DFT results

Within HSE06, ZrSnO₄ (space group Cmmm, no. 65) is found to have a magnetic moment of 0.0 μB/atom.